Calculated properties

Crystal & Space group & Theory & RPA–DFT formation energy discrepancy [eV atom⁻¹] \\
\hline
Sc3Sb2S & No. 164 & derived from ABINIT (r²SCAN) and from the RPA on formation and cohesion (on r²SCAN's orbitals) & 0.062 \\